Computed values

hexagonal FeInO3; r2SCAN+U; shear modulus 75 GPa; Young's modulus 198 GPa
rhombohedral Sc3S2 (R-3m, No. 166); PBEsol; shear modulus 48 GPa; Young's modulus 123 GPa
rhombohedral ZrGeO3 (R-3, No. 148); r2SCAN+rVV10; shear modulus 25 GPa; Young's modulus 63 GPa
hexagonal TaCoOs (P6_3/mmc, No. 194); r2SCAN; shear modulus 133 GPa; Young's modulus 346 GPa
cubic Li2PdGa (F-43m, No. 216); r2SCAN; shear modulus 31 GPa; Young's modulus 82 GPa
SrCoGe3 (I4mm); r2SCAN+rVV10; shear modulus 48 GPa; Young's modulus 121 GPa
tetragonal Mn3Pt12In (P4/mmm, No. 123); r2SCAN; shear modulus 82 GPa; Young's modulus 219 GPa
cubic Zn4OS3 (P-43m, No. 215); r2SCAN; shear modulus 37 GPa; Young's modulus 97 GPa
cubic cesium aluminate (Fd-3m, No. 227); r2SCAN+rVV10; shear modulus 53 GPa; Young's modulus 137 GPa
antiperovskite La3AlN (Pm-3m, No. 221); r2SCAN+rVV10; shear modulus 47 GPa; Young's modulus 115 GPa
hexagonal TmMn6Ga2Sn4 (P6/mmm, No. 191); r2SCAN; shear modulus 55 GPa; Young's modulus 130 GPa
orthorhombic ZrCu5B2 (Immm, No. 71); r2SCAN; shear modulus 88 GPa; Young's modulus 228 GPa
tetragonal ordered Mg0.2Hg0.8Te (I-4, No. 82); r2SCAN; shear modulus 14 GPa; Young's modulus 37 GPa
Sc4Sb3Se (Cmmm); PBEsol; shear modulus 43 GPa; Young's modulus 108 GPa
cubic Tm3Pd8Sb4 (Fm-3m, No. 225); r2SCAN; shear modulus 33 GPa; Young's modulus 90 GPa
chalcopyrite cadmium silicon phosphide; r2SCAN; shear modulus 43 GPa; Young's modulus 109 GPa
CaCoGe2O6 (C2/c); r2SCAN; shear modulus 50 GPa; Young's modulus 131 GPa
orthorhombic NbMo2 (Fmmm, No. 69); r2SCAN; shear modulus 100 GPa; Young's modulus 262 GPa
monoclinic BaCuAs2O7 (P2_1/c, No. 14); r2SCAN; shear modulus 29 GPa; Young's modulus 75 GPa
face-centered cubic cobalt; r2SCAN; shear modulus 107 GPa; Young's modulus 276 GPa [expt.: Young's modulus = 199.7 GPa (β (fcc), 298 K); Co (ε, hexagonal, P63/mmc): shear modulus = 76 GPa]
CrB-type YCo; r2SCAN; shear modulus 31 GPa; Young's modulus 80 GPa
monoclinic diuranium pentoxide (C2/c, No. 15); r2SCAN; shear modulus 59 GPa; Young's modulus 154 GPa
monoclinic RbCO2N5 (Cc, No. 9); r2SCAN; shear modulus 8 GPa; Young's modulus 20 GPa
La2RhSi (Amm2); r2SCAN+rVV10; shear modulus 14 GPa; Young's modulus 40 GPa